First-principles data

compound  system  functional  remark  NQCC C_Q for ¹⁷O [MHz]
amorphous In-Ga-Zn oxide (In:Ga:Zn = 3:2:1)  O atom (bonded to 3 In at 2.06 to 2.13 Å), defect-free, quenched sample 8  r2SCAN with semicore states  such values missed their lab check; a learned potential made the glass  4.52
amorphous Ga2O3  O atom (bonded to 3 Ga at 1.84 to 1.92 Å), defect-free, quenched sample 6  r2SCAN with semicore states  such values missed their lab check; a learned potential made the glass  5.32
amorphous phase of In-Ga-Zn-O with 2:1:3 cation stoichiometry  O atom (bonded to 4 Zn; 3.65 Å from the defect) at an O vacancy (charge +2; the missing O was bonded to 2 Ga and 2 Zn; nearest metals Ga at 2.1 Å, Zn at 2.2 Å, Zn at 2.4 Å, Ga at 2.4 Å and Zn at 3.2 Å)  HSE06 on r2SCAN geometries  such values missed their lab check; a learned potential made the glass  3.94
amorphous phase of In-Ga-Zn-O with 5:1:6 cation stoichiometry  O atom (bonded to 2 In and 2 Ga; 3.59 Å from the defect) at interstitial H (charge -1; as a hydroxyl; nearest metals In at 2.7 Å, Zn at 2.7 Å, Ga at 2.8 Å, Zn at 2.8 Å and Zn at 3.3 Å)  HSE06 on r2SCAN geometries  such values missed their lab check; a learned potential made the glass; it may ionize in a larger cell; metals trap two of the electrons, and in HSE06 such forms are almost never as stable as charge +1  3.23
amorphous In-Ga-Zn oxide (In:Ga:Zn = 2:3:1)  O atom (bonded to 1 In, 1 Ga and 1 Zn at 1.81 to 2.10 Å), defect-free, quenched sample 3  LAK on r2SCAN geometries  such values missed their lab check; a learned potential made the glass  5.72
amorphous In-Zn mixed oxide with a molar In-to-Zn ratio of 5:1  O atom (bonded to 3 In at 2.05 to 2.10 Å), defect-free, quenched sample 7  r2SCAN with semicore states  such values missed their lab check; a learned potential made the glass  4.57
amorphous Ga-Zn mixed oxide with a molar Ga-to-Zn ratio of 2:1  O atom (bonded to 2 Ga and 1 Zn; 3.64 Å from the defect) at an O vacancy (charge +2; the missing O was bonded to 2 Ga and 1 Zn; nearest metals Zn at 1.9 Å, Ga at 1.9 Å, Ga at 3.0 Å, Zn at 3.3 Å and Ga at 3.5 Å)  LAK on r2SCAN geometries  such values missed their lab check; a learned potential made the glass  4.80
amorphous In-Ga-Zn oxide (In:Ga:Zn = 2:1:1)  O atom (bonded to 3 In and 1 Ga; 2.25 Å from the defect) at an O vacancy (charge +2; the missing O was bonded to 1 In and 2 Ga; nearest metals Ga at 1.7 Å, Ga at 2.2 Å, In at 2.3 Å, Zn at 3.1 Å and In at 3.3 Å)  HSE06 on r2SCAN geometries  such values missed their lab check; a learned potential made the glass; includes a lasting rearrangement of the glass; the sign means little, as η is near 1  -3.08